r2SCAN+rVV10 predicts that C5H12Br3Cu2N in P-1 has a C11 of 30.0 GPa, a C12 of 13.1 GPa, a C13 of 14.7 GPa, a C22 of 24.9 GPa, a C23 of 9.7 GPa and a C33 of 18.0 GPa.

r2SCAN meta-GGA predicts that Sr2ScPt3As4 in P-4m2 has a C11 of 149 GPa, a C12 of 67.3 GPa, a C13 of 74.7 GPa, a C33 of 141 GPa, a C44 of 35.0 GPa and a C66 of 30.2 GPa.

r2SCAN meta-GGA predicts that Pd8Al2Se in #123 has a C11 of 221 GPa, a C12 of 131 GPa, a C13 of 139 GPa, a C33 of 212 GPa, a C44 of 76.7 GPa and a C66 of 75.6 GPa.

r2SCAN meta-GGA predicts that Cu(O2)F in #31 has a C44 of 67.3 GPa, a C55 of 31.9 GPa and a C66 of 10.7 GPa.

r2SCAN+U+rVV10 predicts that MnH2P3O10·2H2O in #13 has a C46 of 6.1 GPa.

r2SCAN+U gives Ti5O8 in #1 a C44 of 72.6 GPa, a C55 of 83.9 GPa, a C66 of 76.4 GPa, a C14 of -2.1 GPa, a C15 of -7.6 GPa and a C16 of -11.6 GPa.

r2SCAN meta-GGA gives La2Rh2Ga in Immm a C44 of 11.1 GPa, a C55 of 13.9 GPa and a C66 of 21.6 GPa.

r2SCAN meta-GGA predicts that Pt2In2Ga in #71 has a C44 of 19.4 GPa, a C55 of 35.0 GPa and a C66 of 34.0 GPa.

r2SCAN meta-GGA gives SrRu2GeAs in #107 a C11 of 202 GPa, a C12 of 76.5 GPa, a C13 of 52.3 GPa, a C33 of 97.6 GPa, a C44 of 57.2 GPa and a C66 of 89.9 GPa.

r2SCAN meta-GGA predicts that CuVO3 in Cm has a C44 of 17.5 GPa, a C55 of 3.8 GPa, a C66 of 15.9 GPa, a C15 of 6.3 GPa, a C25 of -5.0 GPa and a C35 of 0.9 GPa.

r2SCAN+rVV10 gives C24H24N6O8S2Zn in #2 a C11 of 32.3 GPa, a C12 of 19.1 GPa, a C13 of 29.7 GPa, a C22 of 34.1 GPa, a C23 of 14.8 GPa and a C33 of 137 GPa.

r2SCAN+U+rVV10 gives CoSiF6·6H2O in #2 a C45 of 2.1 GPa, a C46 of 2.3 GPa and a C56 of 1.2 GPa.

r2SCAN+U predicts that BaMn2Ti2O7 in Imm2 has a C11 of 228 GPa, a C12 of 118 GPa, a C13 of 74.4 GPa, a C22 of 164 GPa, a C23 of 94.8 GPa and a C33 of 97.8 GPa.

r2SCAN+rVV10 predicts that Tl2S5 in P212121 has a C11 of 32.7 GPa, a C12 of 10.1 GPa, a C13 of 13.3 GPa, a C22 of 33.3 GPa, a C23 of 15.6 GPa and a C33 of 34.3 GPa.

r2SCAN meta-GGA predicts that double perovskite strontium yttrium niobate has a C11 of 240 GPa, a C12 of 114 GPa, a C13 of 92.3 GPa, a C22 of 243 GPa, a C23 of 83.5 GPa and a C33 of 264 GPa.

r2SCAN+rVV10 predicts that Sb3SeS3 in #2 has a C44 of 19.6 GPa, a C55 of 5.7 GPa, a C66 of 6.8 GPa, a C14 of -3.2 GPa, a C15 of 1.0 GPa and a C16 of -2.1 GPa.

r2SCAN meta-GGA predicts that CsScH2As2O8 in P-1 has a C24 of -14.8 GPa, a C25 of 1.2 GPa, a C26 of 5.8 GPa, a C34 of -6.4 GPa, a C35 of 4.7 GPa and a C36 of -1.3 GPa.

r2SCAN+U gives NiFe2V3(PO4)6 in #1 a C11 of 197 GPa, a C12 of 119 GPa, a C13 of 112 GPa, a C22 of 202 GPa, a C23 of 102 GPa and a C33 of 219 GPa.

r2SCAN+U predicts that MgMo2O2(PO4)2 in #2 has a C44 of 106 GPa, a C55 of 83.3 GPa, a C66 of 43.3 GPa, a C14 of -6.6 GPa, a C15 of 17.8 GPa and a C16 of 5.7 GPa.

r2SCAN meta-GGA gives Cs2ZrO3 in Cmcm a C11 of 78.6 GPa, a C12 of 30.2 GPa, a C13 of 17.8 GPa, a C22 of 64.8 GPa, a C23 of 32.3 GPa and a C33 of 124 GPa.

r2SCAN meta-GGA gives CaAgAs in Pnma a C44 of 43.1 GPa, a C55 of 34.3 GPa and a C66 of 38.0 GPa.

r2SCAN meta-GGA predicts that Sc2AsS in #166 has a C11 of 179 GPa, a C12 of 48.0 GPa, a C13 of 61.7 GPa, a C33 of 163 GPa, a C44 of 80.0 GPa and a C14 of 18.7 GPa.

r2SCAN meta-GGA predicts that BaCuF6 in P-1 has a C45 of 7.0 GPa, a C46 of 4.1 GPa and a C56 of 9.9 GPa.

r2SCAN meta-GGA gives ScNiRuAl in #47 a C44 of 110 GPa, a C55 of 72.2 GPa and a C66 of 93.4 GPa.

r2SCAN+rVV10 predicts that C7H8N4 in #18 has a C44 of 1.6 GPa, a C55 of 1.3 GPa and a C66 of 7.6 GPa.

r2SCAN meta-GGA gives Mo3P (trimolybdenum phosphide) in #121 a C11 of 395 GPa, a C12 of 217 GPa, a C13 of 192 GPa, a C33 of 437 GPa, a C44 of 98.1 GPa and a C66 of 136 GPa.

r2SCAN+rVV10 gives C18H20N2NiO4 in #2 a C11 of 26.2 GPa, a C12 of 14.1 GPa, a C13 of 5.1 GPa, a C22 of 18.0 GPa, a C23 of 7.3 GPa and a C33 of 26.6 GPa.

r2SCAN meta-GGA gives TiNi6Al6 in #71 a C11 of 305 GPa, a C12 of 72.3 GPa, a C13 of 100 GPa, a C22 of 352 GPa, a C23 of 73.2 GPa and a C33 of 305 GPa.

r2SCAN meta-GGA predicts that VP2 (vanadium diphosphide) in #12 has a C11 of 394 GPa, a C12 of 56.1 GPa, a C13 of 79.1 GPa, a C22 of 284 GPa, a C23 of 91.8 GPa and a C33 of 320 GPa.

r2SCAN meta-GGA predicts that Rh4Ir2Pt3 in C2/m has a C44 of 178 GPa, a C55 of 163 GPa, a C66 of 174 GPa, a C15 of 3.5 GPa, a C25 of -1.0 GPa and a C35 of 3.0 GPa.

r2SCAN+rVV10 gives C15H15Br2Cu2N3O3 in #2 a C44 of 16.1 GPa, a C55 of 3.6 GPa, a C66 of 4.7 GPa, a C14 of 1.3 GPa, a C15 of -0.4 GPa and a C16 of -0.1 GPa.

r2SCAN+rVV10 predicts that HfTaSe4 in C2/m has a C11 of 47.6 GPa, a C12 of 10.0 GPa, a C13 of 29.1 GPa, a C22 of 141 GPa, a C23 of 27.4 GPa and a C33 of 96.7 GPa.